Calculated properties

- aluminum arsenide (AlAs), +4.5% uniaxial strain along [001]: HSE06@PBE calculated band gap 1.98 eV [expt.: unstrained AlAs (F-43m): band gap 2.15 eV (300 K)]
- cadmium metastannate (CdSnO<sub>3</sub>) [C2/m, no. 12], +2.4% uniaxial strain along [010]: HSE06@PBE calculated band gap 2.15 eV [expt.: unstrained CdSnO3 (perovskite): band gap 3.0 eV]
- Al<sub>2</sub>GaSb<sub>3</sub> [P3m1, no. 156]: HSE03 calculated smallest direct gap 1.100 eV
- Ba2ZrTiO6 [Amm2], -2% biaxial strain in the (100) plane: PET-MAD-S 1.6+D3(BJ) (machine-learned potential) (remark: without LO-TO splitting) highest zone-center phonon frequency 675 cm⁻¹